cobalt solute at the Σ7 CSL symmetric tilt boundary (321)[-111] in fcc iridium, area per solute atom of 0.83 nm²; RPBE (remark: the same calculation in r2SCAN missed its lab check); min E_seg vs. substitutional solute in bulk Ir (E_seg < 0: segregation favored) -0.05 eV